DFT results

According to r²SCAN, Ba2HfTaO6 (space group Fm-3m) has an E_form of -3.45 eV atom⁻¹.